DFT results

Within r2SCAN+rVV10, an unsupported 6-cation-layer (001) slab cleaved from ferroelectric o-HfO2 (Pca21) (polar along c, 1×2 lateral cell, O²⁻ excess on the positive face and equal deficit on the negative face, each 1 per 52 Å²) (remark: not checked against measurements) is found to have an effective coordination number in cation layer 1 (counted from the polarization's positive face) of 4.8, an effective coordination number in cation layer 2 (counted from the polarization's positive face) of 6.6, an effective coordination number in cation layer 3 (counted from the polarization's positive face) of 6.9, an effective coordination number in cation layer 4 (counted from the polarization's positive face) of 6.7, an effective coordination number in cation layer 5 (counted from the polarization's positive face) of 6.2 and an effective coordination number in cation layer 6 (counted from the polarization's positive face) of 4.8.
a T-phase (P42/nmc) ZrO2 (112) film with 10 layers of metal ions and vacuum on both sides (indices in the a, b, c = 3.6, 3.6, 5.2 Å setting, adsorbate-free) was studied in r2SCAN+rVV10 (remark: not checked against measurements), where its effective coordination number in cation layer 1 (counted from the surface, mean of both faces) equals 5.2, its effective coordination number in cation layer 2 (counted from the surface, mean of both faces) equals 6.0, its effective coordination number in cation layer 3 (counted from the surface, mean of both faces) equals 6.75, its effective coordination number in cation layer 4 (counted from the surface, mean of both faces) equals 6.4 and its effective coordination number in cation layer 5 (counted from the surface, mean of both faces) equals 6.7.